Simulation summary

amorphous HfO2 with 6.7 OH per nm², reaction [C2H4S2]H* + Hf(NMe2)4 → [C2H4S2]Hf(NMe2)3* + HNMe2 (Hf(NMe2)4 = tetrakis(dimethylamido)hafnium) at a full inhibitor layer of 1,2-ethanedithiol (bound by ethanedithiol + OH* → C2H5S2* + H2O; 3.3 per nm²), 1.19 nm² cell
functional: rev-vdW-DF2//r²SCAN+rVV10
remark: not checked against measurements; one patch of a glass that a learned potential made
energy of the transition state with respect to the separated reactants: -0.45 eV
activation barrier from the adsorbed state: 0.24 eV
final-state energy with products adsorbed, relative to reactants at infinite separation: -1.50 eV
overall reaction energy, separated reactants to separated products: -0.77 eV

Ru (0001), bare, reaction C6H18NSi2* + H2 → SiMe3(NHSiMe3) + H* at a full inhibitor layer of hexamethyldisilazane (bound by SiMe3(NHSiMe3) → Si2C6H18N* + ½ H2; 1.9 per nm²), 1.57 nm² surface unit cell, gas-phase pressure of 10 Pa
functional: transition-state theory on r²SCAN+rVV10
remark: this method missed its lab check on layers' densities and losses
Arrhenius desorption energy E_des of the gaseous product, T = 250 °C: 1.03 eV
log10 of the pre-exponential factor for product desorption in s⁻¹ at 250 °C: 17.5
log10 of the first-order rate constant for desorption of the gaseous product in s⁻¹ at 250 °C: 7.6

0.50 ML O/W(110) in the (2×1) phase (3-fold hollow sites), reaction RuO4 → RuO3* + O*, 1.13 nm² of surface per supercell
functional: RPBE//r²SCAN+rVV10
remark: r2SCAN+rVV10 missed its lab check on barriers; a bond of the adsorbed molecule is much longer than in the gas; a higher saddle may lie on the way; a lower path may exist; includes a rearrangement of the surface; other bonds change too
activation barrier from the adsorbed state: 0.22 eV

Cu (111), bare, HfCl4 adsorbed on a full inhibitor layer of benzoic acid (bound by PhCOOH → C7H5O2* + ½ H2; 5.4 per nm²), 1.48 nm² of surface per supercell
functional: r²SCAN+rVV10
smallest separation between an Cl atom of the molecule and an H atom of an inhibitor: 2.89 Å
precursor Hf height above the top non-hydrogen atom of the undisturbed layer: 3.4 Å
Bader charge of the adsorbate: 0.01 e

θ-TaN(0001), with a full layer of NH in the places of the next N, reaction N-H* + MoO2Cl2 → N-MoOCl2(OH)*, 0.89 nm² cell
functional: RPBE//r²SCAN+rVV10
remark: not checked against measurements; a structure isn't fully relaxed; its electronic state is in doubt
reaction energy from the separated reactants to the adsorbed products, with the surface annealed: 0.21 eV

amorphous SiO₂ with a methylated surface, used as a model of SiOCH, having 2.8 Si-CH₃ and 1.4 OH per square nanometer, reaction CCTBA → Co2(CO)5(C6H10)* + CO (CCTBA = dicobalt hexacarbonyl tert-butylacetylene), 1.45 nm² surface unit cell, gas-phase pressure of 10 Pa
functional: transition-state theory on optB88-vdW//r²SCAN+rVV10
remark: r2SCAN+rVV10 missed its lab check on sticking probabilities; from a constrained structure, not a true saddle; one patch of a glass that a learned potential made; the slab may have a lower form; with estimated vibrations
activation energy of the reaction from the adsorbed state, from the local Arrhenius slope at 250 °C: 1.49 eV
common logarithm of the forward reaction rate coefficient (per second, from the adsorbed state) at 250 °C: -2.9
log10 of the fraction of impinging molecules that react at 250 °C: -13.1

bare (100) face of TiN, reaction [C4H9S]* + ZnEt2 → Et* + [C4H9S]ZnEt (ZnEt2 = diethylzinc) at a full inhibitor layer of butanethiol (bound by BuSH → C4H9S* + ½ H2; 5.6 per nm²), less one molecule per cell,, 1.78 nm² surface unit cell, gas-phase pressure of 10 Pa
functional: transition-state theory on r²SCAN+rVV10
remark: not checked against measurements; the reference layer relaxed to a lower form; with estimated vibrations
activation energy of the reaction from the adsorbed state, from the local Arrhenius slope at 250 °C: 0.74 eV
log10 of the pre-exponential factor for the reaction from the adsorbed state in s⁻¹ at 250 °C: 13.3
common logarithm of the forward reaction rate coefficient (per second, from the adsorbed state) at 250 °C: 6.2
base-10 logarithm of the reverse rate coefficient in s⁻¹ at 250 °C: 11.2
Arrhenius desorption energy E_des of the gaseous product, T = 250 °C: 0.89 eV
log10 of the pre-exponential factor for product desorption in s⁻¹ at 250 °C: 17.4

β-Si3N4(0001) with 6.0 OH and 6.0 NH per nm², carrying the product of O-H* + Mo(C6H6)2 → O-Mo(C6H6)(C6H6·H)*, reaction Mo(C6H6)(C6H6·H)* + H2 → Mo(C6H6·H)(H2)* + C6H6 (with the co-reactant's H-H bond parted), 1.50 nm² of surface per supercell
functional: optB88-vdW//r²SCAN+rVV10
remark: not checked against measurements; the slab has a lower form
final-state energy with products adsorbed, relative to reactants at infinite separation: -0.10 eV
overall reaction energy, separated reactants to separated products: 0.35 eV
desorption energy of the gaseous by-product: 0.45 eV

amorphous Al2O3 with 7.2 OH per nm², carrying the product of O-H* + MoCp2H2 → O-MoH2(C5H5)* + CpH, reaction MoH2(C5H5)* + H2 → MoH3(C5H5)* + H* (with that H on an atom that held the fragment), 1.11 nm² surface unit cell, gas-phase pressure of 10 Pa
functional: transition-state theory on ωB97M-V//r²SCAN+rVV10
remark: not checked against measurements; one patch of a glass that a learned potential made; the product can fall back, so it assumes a further step that takes 1 s; the slab has a lower form
log10 of the site-normalised net rate (s⁻¹) at 150 °C, parallel reactions not considered: -17.2
log10 of the site-normalised net rate (s⁻¹) at 250 °C, parallel reactions not considered: -15.9
log10 of the site-normalised net rate (s⁻¹) at 350 °C, parallel reactions not considered: -15.1
log10 of the site-normalised net rate (s⁻¹) at 450 °C, parallel reactions not considered: -14.5

clean (010) surface of orthorhombic NiSi (Pnma, b < a and b < c), reaction HfCp(NMe2)3 → Hf(C5H5)(NMe2)2* + NMe2* (with further changes of bonds; HfCp(NMe2)3 = (cyclopentadienyl)tris(dimethylamido)hafnium), 1.13 nm² of surface per supercell
functional: RPBE//r²SCAN+rVV10
remark: r2SCAN+rVV10 missed its lab check on barriers; crowded by its periodic images; the slab has a lower form
activation barrier from the adsorbed state: 0.54 eV
energy of the transition state with respect to the separated reactants: 1.42 eV

model native oxide of Mo: a-MoO₃, 4.1 OH nm⁻², H2 adsorbed on a full inhibitor layer of butanethiol (bound by BuSH + OH* → C4H9S* + H2O; 4.1 per nm²), 1.46 nm² of surface per supercell
functional: transition-state theory on r²SCAN+rVV10
remark: this method missed its lab check on layers' densities and losses; one patch of a glass that a learned potential made
log10 of the frequency factor for molecular desorption in s⁻¹ at 250 °C: 12.8
250 °C rate constant for desorption as the intact molecule, as log10(k/s⁻¹): 13.0
350 °C rate constant for desorption as the intact molecule, as log10(k/s⁻¹): 13.0
450 °C rate constant for desorption as the intact molecule, as log10(k/s⁻¹): 12.9

dimerized Si(100)-(2×1) slab bearing one OH per dimer along one side of the row and one H per dimer along the other, reaction O-H* + Hf(MeCp)2Me(OMe) → O-Hf(MeCp)2Me* + MeOH (Hf(MeCp)2Me(OMe) = methoxo(methyl)bis(methylcyclopentadienyl)hafnium), 1.18 nm² of surface per supercell
functional: HSE06-D3(BJ)//r²SCAN+rVV10
remark: not checked against measurements
final-state energy with products adsorbed, relative to reactants at infinite separation: -1.39 eV
overall reaction energy, separated reactants to separated products: -0.71 eV
desorption energy of the gaseous by-product: 0.68 eV